1. Sn₃Te (space group P4/mmm), (210)-oriented surface: r²SCAN+rVV10 E_surf 0.5 J/m2